When an In atom (bonded to 5 O; 2.64 Å from the defect) at interstitial H (charge +1; as a hydroxyl; nearest metals Ga at 2.4 Å, In at 2.6 Å, In at 2.7 Å, Zn at 2.8 Å and In at 3.0 Å) in non-crystalline In–Ga–Zn oxide with [In]:[Ga]:[Zn] = 3:1:1 is calculated with LAK on r²SCAN geometries (remark: such values missed their lab check, which had only other elements; a learned potential made the glass), the quadrupole coupling C_Q of ¹¹⁵In is 271 MHz.
We ran LAK on r²SCAN geometries on an In atom (bonded to 6 O; 3.63 Å from the defect) at interstitial H (charge +1; as a hydroxyl; nearest metals In at 2.4 Å, In at 2.4 Å, In at 2.5 Å, In at 2.7 Å and In at 3.5 Å) in amorphous In2O3 (remark: such values missed their lab check, which had only other elements; a learned potential made the glass; the structure isn't a minimum in HSE06) and found that its quadrupole coupling C_Q of ¹¹⁵In is 298 MHz.
We ran DFT-r2SCAN on an In atom (bonded to 6 O; 3.79 Å from the defect) at interstitial H (charge +1; as a hydroxyl; nearest metals Zn at 2.4 Å, Zn at 2.5 Å, Zn at 2.5 Å, In at 2.6 Å and Zn at 2.6 Å) in amorphous In-Zn-O with In:Zn = 1:2 (remark: such values missed their lab check, which had only other elements; a learned potential made the glass; the sign means little, as η is near 1) and found that its quadrupole coupling C_Q of ¹¹⁵In is 100 MHz and its field-gradient asymmetry η is 0.97.
When an In atom (with a share of the trapped electrons; neighbours O at 2.08, 2.10, 2.14 and 2.25 Å; nearest metal In at 2.84 Å; 4.87 Å from the defect) at interstitial H (charge -1; as a hydroxyl; nearest metals In at 2.5 Å, In at 2.5 Å, Zn at 2.5 Å, In at 2.6 Å and In at 2.7 Å) in amorphous In-Ga-Zn oxide (In:Ga:Zn = 5:1:3) is calculated with DFT-r2SCAN (remark: such values missed their lab check, which had only other elements; a learned potential made the glass; it may ionize in a larger cell; metals trap two of the electrons, and in HSE06 such forms are almost never as stable as charge +1; includes a lasting rearrangement of the glass), the quadrupole coupling C_Q of ¹¹⁵In is -86 MHz and the field-gradient asymmetry η is 0.67.
We ran LAK on r²SCAN geometries on an In atom (bonded to 4 O; to 5 O without the defect; 3.35 Å from the defect) at interstitial H (charge +1; as a hydroxyl; nearest metals In at 2.6 Å, In at 2.6 Å, Zn at 2.7 Å, In at 2.8 Å and In at 3.3 Å) in amorphous In-Ga-Zn oxide (In:Ga:Zn = 10:1:1) (remark: such values missed their lab check, which had only other elements; a learned potential made the glass) and found that its quadrupole coupling C_Q of ¹¹⁵In is 239 MHz.
We ran DFT-r2SCAN on an In atom (bonded to 6 O at 2.12 to 2.33 Å) in amorphous In-Zn oxide (In:Zn = 2:1) (defect-free, quenched sample 5) (remark: such values missed their lab check, which had only other elements; a learned potential made the glass) and found that its quadrupole coupling C_Q of ¹¹⁵In is -158 MHz and its field-gradient asymmetry η is 0.54.
We ran HSE06 on r²SCAN geometries on an In atom (bonded to 6 O; 3.70 Å from the defect) at an O vacancy with one H 6.0 Å away (charge -1; as H on metal; the missing O was bonded to 1 In and 2 Ga; the metals nearest to the vacant site are In at 2.0 Å, Zn at 2.3 Å, Ga at 2.5 Å, Ga at 3.0 Å and In at 3.1 Å) in amorphous In-Ga-Zn oxide (In:Ga:Zn = 2:3:1) (remark: such values missed their lab check, which had only other elements; a learned potential made the glass; it may ionize in a larger cell; metals trap two of the electrons, and in HSE06 such forms are almost never as stable as charge +1) and found that its quadrupole coupling C_Q of ¹¹⁵In is 160 MHz.
When an In atom (bonded to 6 O at 2.11 to 2.29 Å) in non-crystalline In–Ga–Zn oxide with [In]:[Ga]:[Zn] = 4:1:1 (defect-free, quenched sample 6) is calculated with HSE06 on r²SCAN geometries (remark: such values missed their lab check, which had only other elements; a learned potential made the glass), the quadrupole coupling C_Q of ¹¹⁵In is 117 MHz.
When an In atom (bonded to 6 O; to 7 O without the defect; 2.05 Å from the defect) at an O vacancy (charge +2; the missing O was bonded to 3 In and 1 Ga; nearest metals In at 2.0 Å, In at 2.1 Å, Ga at 2.3 Å, In at 2.5 Å and Ga at 3.3 Å) in amorphous In-Ga-O with In:Ga = 1:1 is calculated with DFT-r2SCAN (remark: such values missed their lab check, which had only other elements; a learned potential made the glass), the quadrupole coupling C_Q of ¹¹⁵In is 147 MHz and the field-gradient asymmetry η is 0.34.
When an In atom (with a share of the trapped electrons; neighbours O at 2.15, 2.24, 2.29 and 2.29 Å; nearest metal In at 2.88 Å; 2.81 Å from the defect) at interstitial H (charge -1; as a hydroxyl; nearest metals In at 2.5 Å, Ga at 2.7 Å, In at 2.8 Å, In at 2.8 Å and In at 3.1 Å) in amorphous In-Ga-O with In:Ga = 3:1 is calculated with HSE06 on r²SCAN geometries (remark: such values missed their lab check, which had only other elements; a learned potential made the glass; metals trap two of the electrons, and in HSE06 such forms are almost never as stable as charge +1), the quadrupole coupling C_Q of ¹¹⁵In is -365 MHz and the field-gradient asymmetry η is 0.54.
We ran DFT-r2SCAN on an In atom (bonded to 6 O; 3.80 Å from the defect) at an O vacancy (charge +2; the missing O was bonded to 1 In, 2 Ga and 1 Zn; nearest metals In at 2.0 Å, Ga at 2.3 Å, Zn at 2.4 Å, Ga at 2.4 Å and In at 2.7 Å) in non-crystalline In–Ga–Zn oxide with [In]:[Ga]:[Zn] = 1:3:2 (remark: such values missed their lab check, which had only other elements; a learned potential made the glass; includes a lasting rearrangement of the glass) and found that its quadrupole coupling C_Q of ¹¹⁵In is 162 MHz and its field-gradient asymmetry η is 0.46.
When an In atom (with a share of the trapped electrons; neighbours O at 2.10, 2.22, 2.24, 2.37 and 2.45 Å; nearest metal In at 2.82 Å; 2.13 Å from the defect) at an O vacancy holding one H (charge -1; as H on metal; the missing O was bonded to 2 In and 2 Zn; nearest metals In at 1.7 Å, In at 2.1 Å, Zn at 2.3 Å, Zn at 2.3 Å and In at 3.2 Å) in non-crystalline In–Ga–Zn oxide with [In]:[Ga]:[Zn] = 4:2:3 is calculated with HSE06 on r²SCAN geometries (remark: such values missed their lab check, which had only other elements; a learned potential made the glass; metals trap two of the electrons, and in HSE06 such forms are almost never as stable as charge +1), the quadrupole coupling C_Q of ¹¹⁵In is -268 MHz and the field-gradient asymmetry η is 0.76.
We ran DFT-r2SCAN on an In atom (bonded to 6 O; 3.89 Å from the defect) at an O vacancy with one H 4.3 Å away (charge -1; as H on metal; the missing O was bonded to 2 In and 1 Ga; the metals nearest to the vacant site are In at 1.8 Å, In at 2.0 Å, In at 2.2 Å, In at 2.3 Å and In at 3.8 Å) in amorphous In-Ga-O with In:Ga = 2:1 (remark: such values missed their lab check, which had only other elements; a learned potential made the glass; it may ionize in a larger cell; metals trap two of the electrons, and in HSE06 such forms are almost never as stable as charge +1) and found that its quadrupole coupling C_Q of ¹¹⁵In is -176 MHz and its field-gradient asymmetry η is 0.49.
We ran HSE06 on r²SCAN geometries on an In atom (bonded to 5 O; to 6 O without the defect; 2.10 Å from the defect) at an O vacancy (charge 0; the missing O was bonded to 3 In and 1 Zn; nearest metals In at 1.9 Å, Zn at 1.9 Å, In at 2.1 Å, In at 3.2 Å and Zn at 3.5 Å) in non-crystalline In–Ga–Zn oxide with [In]:[Ga]:[Zn] = 3:2:1 (remark: such values missed their lab check, which had only other elements; a learned potential made the glass; it may ionize in a larger cell) and found that its quadrupole coupling C_Q of ¹¹⁵In is 153 MHz.
We ran HSE06 on r²SCAN geometries on an In atom (bonded to 6 O at 2.08 to 2.48 Å) in amorphous In-Ga-O with In:Ga = 1:2 (defect-free, quenched sample 4) (remark: such values missed their lab check, which had only other elements; a learned potential made the glass) and found that its quadrupole coupling C_Q of ¹¹⁵In is 217 MHz.
We ran HSE06 on r²SCAN geometries on an In atom (bonded to 5 O; 2.98 Å from the defect) at interstitial H (charge +1; as a hydroxyl; nearest metals In at 2.7 Å, Zn at 2.9 Å, In at 3.0 Å, Zn at 3.0 Å and In at 3.0 Å) in non-crystalline In–Ga–Zn oxide with [In]:[Ga]:[Zn] = 2:2:1 (remark: such values missed their lab check, which had only other elements; a learned potential made the glass; includes a lasting rearrangement of the glass) and found that its quadrupole coupling C_Q of ¹¹⁵In is 408 MHz.